{"formula": "acetylacetone (enol) adsorbed on bare 4H-SiC(11-20)", "case": "molecular adsorption, coverage 0.93 nm⁻²", "xc": "RPBE-D3//r2SCAN+rVV10", "remark": "the same calculation in r2SCAN+rVV10 missed its lab check; at best metastable, as a reacted form is lower in r2SCAN+rVV10", "adsorption energy (negative if bound) [eV]": -3.14}
{"formula": "MoF6 on aminated m-HfO2(001) with 3.8 nm⁻² of bridging NH2 and 3.8 nm⁻² of bridging OH", "case": "molecular adsorption, coverage 0.95 nm⁻²", "xc": "RPA@PBEsol//r2SCAN+rVV10", "remark": "not checked against measurements; the surface is metastable, as it has a lower form; at best metastable, as a reacted form is lower in r2SCAN+rVV10", "adsorption energy (negative if bound) [eV]": -1.13}
{"formula": "Cu(P(CH3)3)(acac) adsorbed on Al-terminated θ-CuAl2(001) precovered with 10.9 Al per nm²", "case": "1.83 nm² cell, acac: acetylacetonate", "xc": "r2SCAN+rVV10//rev-vdW-DF2", "remark": "the same calculation in rev-vdW-DF2 missed its lab check on clean surfaces; the surface itself rearranges; an adsorbed state may be short-lived; it may split as it lands", "adsorption energy (negative if bound) [eV]": -3.39}
{"formula": "WF6 adsorbed on GaAs(100)-(2×2), ending in As dimers with one H each", "case": "coverage 0.78 per nm², intact", "xc": "HSE06-D3//r2SCAN+rVV10", "remark": "not checked against measurements", "adsorption energy (negative if bound) [eV]": -0.52}
{"formula": "NO adsorbed on Mo(110) precovered with 1.1 PhMe per nm²", "case": "simulation cell of 1.75 nm² in the surface plane", "xc": "RPBE//rev-vdW-DF2", "remark": "the same calculation in rev-vdW-DF2 missed its lab check on clean surfaces", "adsorption energy (negative if bound) [eV]": -2.97}
{"formula": "atomic iodine adsorbed on the Si-terminated (110) surface of Mo3Si with 14.8 preadsorbed fluorine atoms per nm²", "case": "simulation cell of 1.35 nm² in the surface plane", "xc": "rev-vdW-DF2", "remark": "this method missed its lab check on clean surfaces; the surface itself rearranges; the layer has a lower arrangement that the search missed; may include a further rebuilding of the surface", "adsorption energy (negative if bound) [eV]": -2.17}
{"formula": "WBr5 adsorbed on Si-terminated tetragonal WSi2(112) precovered with 3.2 N(CH3)2 per nm²", "case": "simulation cell of 1.24 nm² in the surface plane", "xc": "r2SCAN+rVV10//rev-vdW-DF2", "remark": "the same calculation in rev-vdW-DF2 missed its lab check on clean surfaces", "adsorption energy (negative if bound) [eV]": -1.96, "change in adsorption energy from the clean surface (positive if weaker) [eV]": 1.80}
{"formula": "pyridine adsorbed on amorphous Si3N4 with 4.3 F and 4.3 NH per nm²", "case": "coverage 0.86 per nm², intact", "xc": "RPBE-D3//r2SCAN+rVV10", "remark": "not checked against measurements; one small patch, and a learned potential made the glass; the surface is metastable, as it has a lower form", "adsorption energy (negative if bound) [eV]": -0.87}
{"formula": "AlH(CH3)2 adsorbed on Al/Ir-terminated IrAl(110) precovered with 2.9 PF3 per nm²", "case": "1.02 nm² cell", "xc": "r2SCAN+rVV10//rev-vdW-DF2", "remark": "the same calculation in rev-vdW-DF2 missed its lab check on clean surfaces; a bond is so stretched that an adsorbate may be little more than its pieces", "adsorption energy (negative if bound) [eV]": -3.08}
{"formula": "Ir(C2H4)2(acetylacetonato) complex on Ir(211) pre-dosed with 2.2 Si per nm²", "case": "1.82 nm² cell, acac: acetylacetonate", "xc": "rev-vdW-DF2", "remark": "this method missed its lab check on clean surfaces; an adsorbed state may be short-lived", "adsorption energy (negative if bound) [eV]": -3.62}
{"formula": "AlH2Cl on the Al-terminated (110) surface of D0₂₃ ZrAl3", "xc": "r2SCAN+rVV10//rev-vdW-DF2", "remark": "the same calculation in rev-vdW-DF2 missed its lab check", "adsorption energy (negative if bound) [eV]": -2.40, "formation energy (against Al(s), HCl(g) and H2(g)) [eV]": -2.50}
{"formula": "NH2-adsorbed fluorinated α-Al2O3(1-102) slab with 8.2 terminal and 8.2 bridging F per nm²", "case": "molecular adsorption, coverage 0.82 nm⁻²", "xc": "rev-vdW-DF2//r2SCAN+rVV10", "remark": "not checked against measurements; the surface is metastable, as it has a lower form; a bond of the surface opens", "adsorption energy (negative if bound) [eV]": -1.94}
{"formula": "CH3 on Al/Co-terminated CoAl(110) in the presence of preadsorbed PF3 (3.3 × 10¹⁴ cm⁻²)", "case": "simulation cell of 0.91 nm² in the surface plane", "xc": "RPBE//rev-vdW-DF2", "remark": "the same calculation in rev-vdW-DF2 missed its lab check on clean surfaces", "adsorption energy (negative if bound) [eV]": -1.66, "change in adsorption energy from the clean surface (positive if weaker) [eV]": 0.03}
{"formula": "NiCp(NO) adsorbed on Al-terminated Ni2Al3(10-11)", "xc": "rev-vdW-DF2", "remark": "this method missed its lab check; some starts fell apart, so it may be short-lived", "adsorption energy (negative if bound) [eV]": -3.24, "formation energy (against Ni(s), CH4(g), NH3(g), H2O(g) and H2(g)) [eV]": 5.95}
{"formula": "adsorbed HCN on Al/Ru-terminated RuAl(110)", "xc": "r2SCAN+rVV10//rev-vdW-DF2", "remark": "the same calculation in rev-vdW-DF2 missed its lab check; the slab's lower magnetic state isn't used", "adsorption energy (negative if bound) [eV]": -2.58, "formation energy (against CH4(g), NH3(g) and H2(g)) [eV]": 1.00}
{"formula": "CH3* on Rh(211) at an EtCp precoverage of 1.7 nm⁻²", "case": "simulation cell of 1.78 nm² in the surface plane", "xc": "RPBE//rev-vdW-DF2", "remark": "the same calculation in rev-vdW-DF2 missed its lab check on clean surfaces", "adsorption energy (negative if bound) [eV]": -1.83}
{"formula": "adsorbed AlCl on the mixed Al/Rh-terminated (110) surface of RhAl with an AlCl precoverage of 4.9 per nm²", "case": "simulation cell of 1.01 nm² in the surface plane", "xc": "rev-vdW-DF2", "remark": "this method missed its lab check on clean surfaces", "adsorption energy (negative if bound) [eV]": -2.90, "change in adsorption energy from the clean surface (positive if weaker) [eV]": 0.13}
{"formula": "Co(tmeda)Cl2 adsorbed on Si-terminated CoSi2(111)", "case": "tmeda: tetramethylethylenediamine", "xc": "RPBE//rev-vdW-DF2", "remark": "the same calculation in rev-vdW-DF2 missed its lab check; some starts fell apart, so it may be short-lived", "adsorption energy (negative if bound) [eV]": -0.30}
{"formula": "NH3 on the (0001) surface of ruthenium precovered with 11.8 fluorine atoms per nm²", "case": "simulation cell of 1.02 nm² in the surface plane", "xc": "RPBE//rev-vdW-DF2", "remark": "the same calculation in rev-vdW-DF2 missed its lab check on clean surfaces", "adsorption energy (negative if bound) [eV]": -1.43, "change in adsorption energy from the clean surface (positive if weaker) [eV]": -0.79}
{"formula": "AlMeCl2 adsorbed on Si(111), with one H on each top Si atom", "case": "molecular adsorption, coverage 0.87 nm⁻²", "xc": "rev-vdW-DF2//r2SCAN+rVV10", "remark": "not checked against measurements; counts from the monomer, though the vapour can be largely dimers", "adsorption energy (negative if bound) [eV]": -0.53}
{"formula": "SiH3Cl adsorbed on the Br-precovered Si-terminated C54-TiSi2(111) surface (8.8 Br/nm²)", "case": "simulation cell of 1.36 nm² in the surface plane", "xc": "optB88-vdW//rev-vdW-DF2", "remark": "the same calculation in rev-vdW-DF2 missed its lab check on clean surfaces; the surface itself rearranges; the layer rearranges into a lower form than its reference; the search may have missed a lower arrangement of the layer; may include a further rebuilding of the surface; the layer is metastable", "adsorption energy (negative if bound) [eV]": -0.41}
{"formula": "N2O adsorbed on GaN(0001) with NH2 on 3/4 of the top Ga atoms and NH3 on the remaining 1/4", "case": "molecular adsorption, coverage 0.95 nm⁻²", "xc": "HSE06-D3//r2SCAN+rVV10", "remark": "not checked against measurements; the slab has an unscreened polarization field", "adsorption energy (negative if bound) [eV]": -0.19}
{"formula": "GeH4 on the wurtzite ZnO (10-10) surface, bare", "case": "molecular adsorption, coverage 0.75 nm⁻²", "xc": "r2SCAN+rVV10", "remark": "not checked against measurements; at best metastable, as a reacted form is lower in r2SCAN+rVV10", "adsorption energy (negative if bound) [eV]": -0.54}
{"formula": "AlCl3 on Al/Ni-terminated NiAl(110) at an EtCp precoverage of 3.0 per nm²", "case": "simulation cell of 1.64 nm² in the surface plane", "xc": "rev-vdW-DF2", "remark": "this method missed its lab check on clean surfaces", "adsorption energy (negative if bound) [eV]": -1.43}